[DFT (PBEsol)] Zr2ZnAl in Amm2: cell volume per atom = 18.8 A^3/atom
[HSE06 hybrid DFT] K4ThO4 in C2/m, (010) surface, 5.6 Å film: calculated band gap Eg = 1.59 eV
[r²SCAN+D3(BJ)] BaCdP2O7 in P-1, neutral P vacancy (site 1 of 2), 44-atom cell, from the pure elements (remark: doubtful: it includes the strain energy of another functional's geometry): formation energy E_f = 11.43 eV
[DFT (PBEsol)] Ho1 In3 in Pm-3m, cubic, Ca_Ho, 1 in 8: density of electronic states g(E) within roughly 0.4 eV on either side of the Fermi level = 1.422 states/eV per atom, spin polarisation in the vicinity of the Fermi level = -69.36 %, net μ_spin per cell = 25.2 Bohr magnetons, largest single-site spin moment (m_max) = 3.598 Bohr magnetons
[optB86b-vdW] Bi2 Hg1 Sn2(0 0 1) in P-1, triclinic, 23.0 Å film: work function φ = 4.26 eV
[r²SCANh] In2PSb in P1: calculated width of the largest electronic gap close to EF = 0.772 eV, calculated energy separation between the highest filled and lowest empty states = 0.772 eV
[MVS] Ag2 S1 Te1 in Cmc21, orthorhombic: density of electronic states g(E) within roughly 0.4 eV on either side of the Fermi level = 0.068 states/eV per atom
[DFT (PBEsol)] Au1 Ni1 Sn2(0 0 1) in Pmmn, orthorhombic, 9.0 Å film: work function φ = 4.60 eV
[MS-B86bl] Hf8AgAu7In8 in P-4m2, far pair (remark: doubtful: it includes the strain energy of another functional's geometry): pair interaction energy E_int (negative values indicate attraction) = -0.002 eV
[PET-OMAD-S (machine-learned potential)] Al1 Ga4 In1 Sb6 in P2, monoclinic, P_Sb (next to 1 Al, 2 Ga and 1 In), 1 in 24: energy of substitution = -0.31 eV
[HSE06 hybrid DFT] Co1 Ir2 Sc3(10-10) in P-3m1, trigonal, 11.6 Å film (remark: doubtful): work function φ = 3.30 eV
[PET-OMAD-S+D3(BJ) (machine-learned potential)] Cu2SnBr6 in R-3: elastic constant C44 = 8.33 GPa, ν (Hill average) = 0.273
[HSE06 hybrid DFT] Ba1 Bi1 Hg1 Na1 in F-43m, cubic (remark: doubtful): directionally averaged hole effective mass (harmonic mean) = 0.218 m0
[HISS] Co1 Ge1 Ni3 Si3 in R3, rhombohedral: calculated band gap Eg = 0.00 eV
[HSE06 hybrid DFT] HfRhPtIn, (100) film, about 8 Å thick, with Ga for the outermost In: density of electronic states g(E) within roughly 0.2 eV on either side of the Fermi level = 0.399 states/eV per atom
[rVV10] In3Ga3SeTe5 in Cm, sheet, 1 layer (remark: doubtful): ionisation energy = 5.23 eV